r2SCAN+rVV10 predicts that Rb₃Sm₂TbTe₆ (space group No. 12) has an effective electron mass in the a direction of 0.42 m_e, an electron mass parallel to the b-axis of 0.42 m_e and a conduction-band effective mass normal to the (001) plane of 0.72 m_e.
DFT-r2SCAN gives NaLuPdO₃ (space group No. 12) an electron mass parallel to the b-axis of 0.19 m_e and an effective electron mass in the a direction of 9.8 m_e.
r2SCAN+rVV10 predicts that CeTeCl (space group No. 129) has an electron mass m* in the basal (ab) plane of 1.2 m_e and a conduction-band effective mass along c of 2.7 m_e.
DFT-r2SCAN predicts that AuIn₃O₆ (space group No. 2) has an electron effective mass along a direction 19° from [001] of 0.21 m_e, an electron effective mass at 11° from the normal to the ac plane of 0.24 m_e and a CB effective mass me* at 19° from the a* direction of 0.29 m_e.